Simulation summary

[r2SCAN] Sr2AuZn (space group Amm2): electron-phonon coupling constant λ = 0.333, electrons' mean free path at 300 K = 8.615 nm
[r2SCAN] intermetallic MgNiZn (space group Imma, no. 74): electron-phonon coupling constant λ = 0.213, electrons' mean free path at 300 K = 15.55 nm
[PBEsol] Zr6C5 (space group C2/m), on the lattice of Ti6C5: electron-phonon coupling constant λ = 0.220, electrons' mean free path at 300 K = 16.64 nm
[PBEsol] intermetallic TiRh2Zn (space group Fm-3m, no. 225): electron-phonon coupling constant λ = 0.071, electrons' mean free path at 300 K = 33.86 nm
[PBEsol] WCuAl (space group Imma), on the lattice of TaCuAl: electron-phonon coupling constant λ = 0.363, electrons' mean free path at 300 K = 5.287 nm
[r2SCAN] HfTa2AlC4 (space group Pmmm): electron-phonon coupling constant λ = 0.573, electrons' mean free path at 300 K = 6.920 nm
[PBEsol] ordered Ta0.5Nb0.5Co3 (space group Fm-3m, no. 225), +3% biaxial strain parallel to (110): electron-phonon coupling constant λ = 0.217, electrons' mean free path at 300 K = 7.392 nm
[PBEsol] intermetallic RuNiAl2 (space group Fm-3m, no. 225): electron-phonon coupling constant λ = 0.160, electrons' mean free path at 300 K = 25.87 nm
[r2SCAN] intermetallic ScHfW4 (space group F-43m, no. 216): electron-phonon coupling constant λ = 0.222, electrons' mean free path at 300 K = 9.442 nm
[r2SCAN] Mo2SiP (space group Pmn2_1, no. 31): electron-phonon coupling constant λ = 0.473, electrons' mean free path at 300 K = 3.611 nm
[PBEsol] lanthanum palladium silicide La2PdSi (space group Amm2, no. 38) (remark: doubtful): electron-phonon coupling constant λ = 0.849, electrons' mean free path at 300 K = 1.827 nm
[r2SCAN] niobium tungsten titanium carbide NbW2TiC4 (space group Cmm2, no. 35): electron-phonon coupling constant λ = 1.100, electrons' mean free path at 300 K = 1.837 nm
[PBEsol] intermetallic Ta3Rh (space group Pm-3n, no. 223): electron-phonon coupling constant λ = 0.309, electrons' mean free path at 300 K = 6.777 nm
[PBEsol] VRh (space group Cmcm): electron-phonon coupling constant λ = 0.455, electrons' mean free path at 300 K = 8.911 nm
[r2SCAN] Sr2Al3Ge (space group R-3m) (remark: doubtful: two programs disagree under PBEsol): electron-phonon coupling constant λ = 0.519
[r2SCAN] HfNbC (space group Fmmm): electron-phonon coupling constant λ = 0.572, electrons' mean free path at 300 K = 5.826 nm
[r2SCAN] ordered PtGe0.5Si0.5 (space group Pmn2_1, no. 31): electron-phonon coupling constant λ = 0.469, electrons' mean free path at 300 K = 7.352 nm
[r2SCAN] intermetallic PdSn2 (space group Fm-3m, no. 225): electron-phonon coupling constant λ = 0.450, electrons' mean free path at 300 K = 10.44 nm
[r2SCAN] Ti2CuAl3 (space group Cmmm): electron-phonon coupling constant λ = 0.192, electrons' mean free path at 300 K = 10.35 nm
[r2SCAN] ordered Ta0.75Nb0.25W0.5Mo0.5 (space group Pmm2, no. 25): electron-phonon coupling constant λ = 0.299, electrons' mean free path at 300 K = 13.60 nm
[r2SCAN] intermetallic Mg2ScAg (space group F-43m, no. 216): electron-phonon coupling constant λ = 0.224, electrons' mean free path at 300 K = 9.822 nm
[r2SCAN] TiVGe2Si2 (space group F222, no. 22): electron-phonon coupling constant λ = 0.215, electrons' mean free path at 300 K = 13.68 nm
[r2SCAN] lanthanum ruthenium boride LaRu2B2 (space group Fddd, no. 70): electron-phonon coupling constant λ = 0.396, electrons' mean free path at 300 K = 5.037 nm
[r2SCAN] niobium titanium nitride NbTiN2 (space group Pmc2_1, no. 26), in the NbMoN2 lattice: electron-phonon coupling constant λ = 0.608, electrons' mean free path at 300 K = 2.594 nm